[r2SCAN+rVV10] YInB2N4 [Cm]: lowest optical phonon at the zone centre (negative if imaginary) = 69.23 cm⁻¹
[r2SCAN+D4] CuAu-I AlGaAs2: lowest optical phonon at the zone centre (negative if imaginary) = 100.3 cm⁻¹